crystal & symmetry & functional & mixing energy relative to Ge$_{2}$N$_{2}$O and Si$_{2}$N$_{2}$O in the Cmc21 structure [meV per atom] \\
\hline
ordered Si$_{0.5}$Ge$_{1.5}$N$_{2}$O & P1, #1 & GGA-PBE & 2.425 \\